[DD-PBE0 on HSE06 geometries] gallium arsenide, interstitial arsenic, charge 0, spin 1/2, about Cs symmetry, nucleus: As with 4 Ga at 2.42 to 2.46 Å, 4.03 Å from the atom with the most spin, mean of 2 alike (remark: the isotropic part lacks core polarization): isotropic ⁷⁵As hyperfine coupling a = 33.3 MHz, axial ⁷⁵As hyperfine coupling b (A∥ = a + 2b) = 3.65 MHz